DFT results

Within r2SCAN+rVV10, the reaction GeH4(g) → GeH3* + H* (dissociative adsorption) at facing atoms of two dimer rows (bare Si and bare Si) on clean Si(001)-2×1 (2.36 nm² cell) (remark: a state with two lone dangling bonds may have a lower, spin-polarized form) is found to have a r(Ge-Si), bond formed, in the product geometry of 2.38 Å and a r(H-Si), bond formed, in the product geometry of 1.49 Å.